First-principles data

Formula; Symmetry; Method; ε1 at 633 nm; Im(ε) at 633 nm
Cu₂NbPd; Pmmn, No. 59; r²SCAN; 4.1; 26
B₄RuSc; Pbam, No. 55; r²SCAN; 8.8; 15
ordered Hf₀.₅Zr₀.₅P; P6₃mc, No. 186; r²SCAN; -2.2; 20
ScPd15Zn4; P4/mmm; r²SCAN; -3.8; 21